Simulation summary

At the r²SCAN level, NaGdO2 [I41/amd] (+1% (001) biaxial strain) shows a largest on-site spin moment of 6.866 Bohr magnetons. At the SCAN level, ZrMoN2 [P-6m2] shows a density of states N(E) averaged over approximately EF ± 0.2 eV of 0.200 states/eV per atom and an average electron speed at the Fermi level of 2.277 10⁵ m/s. At the vdW-DF-cx level, ordered Ge0.25Si0.75O2 [Pmmm] (+2.4% (001) biaxial strain) shows a directionally averaged hole effective mass (harmonic mean) of 1.256 m_0, an E(ε) − E(0) of 21.75 meV per atom and an average in-plane normal stress (+ tensile, − compressive) of 16.40 GPa. At the revPBE level, ordered CuTe0.5Se0.5 [P-6m2] (-2% (0001) biaxial strain) shows a lowest ω_opt(Γ) (< 0 if imaginary) of 91.22 cm⁻¹. At the GGA-PBEsol level, LaB12Pb [P4/mmm] (+2% (001) biaxial strain) shows a density of states N(E) averaged over approximately EF ± 0.4 eV of 0.102 states/eV per atom, an E(ε) − E(0) of 11.18 meV per atom and an average in-plane normal stress (+ tensile, − compressive) of 8.505 GPa. According to r²SCAN, chalcopyrite cadmium silicon diarsenide has an electron band mass of 0.08 m_0. At the r²SCAN level, TiNbN2 [R-3m] shows a density of 6.920 g/cm³, an average nearest-neighbor distance ⟨dNN⟩ of 2.140 Å, an a of 3.042 Å, a c lattice constant of 15.16 Å and a shortest Nb nearest-neighbor distance of 2.213 Å. At the LDA level, β-copper monochloride (uniaxial strain ∥ [1-100]: -0.8%) (remark: doubtful: it includes the strain energy of another functional's geometry) shows an E(ε) − E(0) of -1.334 meV per atom. According to r²SCAN, IrAl3 [R-3m] has a density of states N(E) averaged over approximately EF ± 0.2 eV of 0.371 states/eV per atom. As measured, unstrained CoSe (B8, P63/mmc) has a density of 7.647 g/cm³. As measured, unstrained CoSe (NiAs type, P63/mmc) has a = 3.629, c = 5.301 Å. At the GGA-PBEsol level, CoSe [P63/mmc] (+1% uniaxial strain along [0001]) shows an a of 3.544 Å, a c lattice constant of 5.166 Å, a density of 8.152 g/cm³, an average nearest-neighbor distance ⟨dNN⟩ of 2.420 Å, a minimum first-shell coordination distance d_min of Co of 2.420 Å and a distance from cobalt to the furthest atom in its first coordination sphere of 2.583 Å. According to GGA-PBE, CdZn3S4 [P3m1] (+6.75% shear strain between [0001] and [11-20]) has an average nearest-neighbor distance ⟨dNN⟩ of 2.376 Å, a minimum first-shell coordination distance d_min of Zn of 2.352 Å and a distance from zinc to the furthest atom in its first coordination sphere of 2.406 Å. According to PET-OMat-S (machine-learned potential), TiMoCo2 [Cmmm] has a lowest ω_opt(Γ) (< 0 if imaginary) of 46.45 cm⁻¹.